Simulation summary

cobalt platinum nickel silicide CoPt2Ni2Si4 [No. 156], (11-20) surface plane, 7.8 Å thick film
functional: r²SCAN
γ_surf: 1.64 J m-2

ordered SnSe0.25Te0.75(110) surface [No. 13], 11.1 Å thick film
functional: r²SCAN
remark: doubtful: it includes the strain energy of another functional's geometry
γ_surf: 0.20 J m-2

ordered Ba3Al1.5In0.5O6 [No. 38]
functional: LDA
remark: doubtful: it includes the strain energy of another functional's geometry
heat of formation: -3.09 eV atom⁻¹

ordered ZrTiGe0.5Si0.5 [No. 99], Ga-for-Si substitution, substituted fraction x = 1/4
functional: r²SCAN
electronic density of states near the Fermi level (within about 0.4 eV): 0.815 states/eV per atom

HfGeTe(100) surface [No. 129], 5.8 Å thick film
functional: r²SCAN
remark: doubtful: it includes the strain energy of another functional's geometry
γ_surf: 1.33 J m-2

FrZnAs [P63/mmc], neutral As-on-Zn antisite, 24-atom cell
functional: r²SCAN
avg. 1NN radial relaxation around the defect (+ outward, − inward): 0.148 angstrom
largest displacement of a host atom: 0.148 angstrom

ordered Rb0.5K2.5P [No. 156]
functional: HSE06
computed VBM–CBM gap: 0.75 eV

Ag2CdSiS3Te [No. 8]
functional: optB88-vdW
remark: doubtful: it includes the strain energy of another functional's geometry
heat of formation: -0.42 eV atom⁻¹

Hf4PtPd intermetallic [No. 123], Ti-for-Hf substitution (next to 9 Hf, 1 Pd and 4 Pt), x_Ti = 6.25%
functional: r²SCAN
electronic density of states near the Fermi level (within about 0.4 eV): 0.579 states/eV per atom

LaYTe2O2 [No. 41]
functional: PBEsol
mean atomic volume: 21.5 Å³/atom

W8Cr [I4/mmm], (100) surface, 9.4 Å film
functional: PBEsol
γ_surf: 4.15 J m-2

ZrRhGa intermetallic [No. 38]
functional: LAK
computed VBM–CBM gap: 0.00 eV

titanium sulfide Ti5S4 [No. 87], N-for-S substitution, substituted fraction x = 1/12
functional: r²SCAN
substitutional energy: 1.06 eV

Mg2Zn3S2Te3 [Cm]
functional: M06-SX
computed widest DOS gap near the Fermi level E_F: 1.657 eV
computed ε(lowest unoccupied) − ε(highest occupied): 1.657 eV

ordered Y3RhAl2.5In0.5Ge2 [No. 38]
functional: HSE06
computed VBM–CBM gap: 0.00 eV

SrNiCuZn intermetallic [No. 160], Li-for-Zn substitution, substituted fraction x = 1/8
functional: r²SCAN
electronic density of states near the Fermi level (within about 0.4 eV): 0.477 states/eV per atom